Simulation summary

Q: What does DFT (PBEsol) give for ordered Sc$_{0.5}$In$_{0.5}$N (R$\bar{3}$m)?
A: The theoretical band gap is 1.86 eV.

Q: What does DFT (PBEsol) give for SiGe (P3m1)?
A: The theoretical band gap is 0.35 eV.
When Si0.5Ge0.5 (alloy, amorphous) is measured, the optical gap is 1.43 eV (film, hydrogenated a-Si,Ge:H, about 50 at.% Ge, magnetron sputtered, Tauc plot).

Q: What does HSE06@PBE give for SnSi2N4 (P21/m)?
A: The theoretical band gap is 3.63 eV.

Task: estimate the DFT (PBEsol) result for MoW$_{2}$N$_{3}$ (P$\bar{6}$m2) ((0001) plane strained biaxially by +1%).
Answer: theoretical band gap 0.00 eV

Q: What does DFT (PBEsol) give for ordered W$_{0.375}$Mo$_{0.625}$ (C2/m) (strained +6.75% in shear between [001] and [010])?
A: The theoretical band gap is 0.00 eV.

Q: What does LDA (VWN) give for MoCo2 (Fd-3m) (on the lattice of TiCo2)?
A: The theoretical band gap is 0.00 eV.

Task: estimate the PBE0@PBE result for In2GaAlSb4 (#25) (uniaxial strain ∥ [010]: +2%).
Answer: theoretical band gap 1.43 eV

Task: estimate the DFT (PBE) result for In$_{2}$Sc$_{2}$BN$_{5}$ (Cm).
Answer: theoretical band gap 0.79 eV